Computed values

When Al2LaO6Y in Imm2, No. 44 is calculated with DFT (PBEsol), the V/N is 10.5 Å3/atom.

We ran DFT (PBEsol) on GeNbSi3W in Amm2, No. 38 and found that its V/N is 14.3 Å3/atom.

When O2SeSr3 in P-3m1, No. 164 is calculated with SevenNet-0 (machine-learned potential), the V/N is 21.6 Å3/atom.

When Cu2Mn3VO8 in R-3m is calculated with DFT (PBEsol), the V/N is 9.8 Å3/atom.